| Compound | Space group | Method | Remark | Result |
|---|---|---|---|---|
| Im-3m K(110) on P21/c Pt5Se4(001) | - | r2SCAN+rVV10 | - | work of interfacial separation 1.40 J m-2; minimum distance across the interface d_min 3.15 Å; junction contact potential -2.95 eV |
| In3Pd7 | C2/m | DFT-r2SCAN | - | modulus of rigidity (G) 49 GPa; Young's modulus 133 GPa |
| NiTa4As | I422 | DFT-r2SCAN | - | modulus of rigidity (G) 132 GPa; Young's modulus 333 GPa |
| P-3m1 La2O3 (0001)/I4/mmm SnF4 (001) | - | r2SCAN+rVV10 | - | work of interfacial separation 0.299 J m-2; minimum distance across the interface d_min 2.66 Å; interfacial dipole -1.63 eV |
| SrGa12O19 | P63/mmc | DFT-r2SCAN | - | ΔHf -2.17 eV/atom |
| Ti4C3N | R-3m | DFT-r2SCAN | - | modulus of rigidity (G) 211 GPa; Young's modulus 502 GPa |
| Fm-3m Cu (110)/F-43m BAs (110) Schottky contact, fit 3 | - | r2SCAN+rVV10 with HSE06 band edges | this method failed a lab check: a barrier's change between two metals on one substrate | electron Schottky barrier 1.34 eV; hole Schottky barrier 0.411 eV |
| Pm-3m HoMg(100) on Fm-3m Cu(100) | - | r2SCAN+rVV10 | - | work of interfacial separation 2.82 J m-2; minimum distance across the interface d_min 2.59 Å; junction contact potential -1.53 eV |
| MoS2/WSSe heterobilayer | - | HSE06 with r2SCAN's spin-orbit shift | - | calculated bandgap of WSSe 1.90 eV; calculated bandgap of MoS2 2.07 eV |
| Fm-3m Cu (110)/P4_2/mnm GeO2 (110) | - | r2SCAN+rVV10 | - | minimum distance across the interface d_min 1.97 Å; interfacial dipole -1.71 eV |
| (101) Zr3P surface | I-4 | DFT-r2SCAN | - | surface energy σ 1.84 J m-2 |
| Fm-3m BaF2 (110)/C2/m AlNbO4 (110) | - | r2SCAN+rVV10 | - | work of interfacial separation 0.997 J m-2; minimum distance across the interface d_min 1.82 Å; interfacial dipole -2.44 eV |
| (103) Pd2Mg surface | I4/mmm | DFT-r2SCAN | - | surface energy σ 1.31 J m-2 |
| Pd(111) on Sr-ended SrHfO3(010) (orthorhombic perovskite structure) | - | r2SCAN+rVV10 | - | equilibrium interfacial distance d0 2.35 Å |
| Pnma NaMgF3 (010)/Pca2_1 ZrO2 (210) | - | r2SCAN+rVV10 | - | work of interfacial separation 1.37 J m-2; minimum distance across the interface d_min 1.92 Å; interfacial dipole -0.320 eV |
| Fe2LaRaO5 | Pmma | r2SCAN+U | - | volume per atom 14.2 Å^3/atom |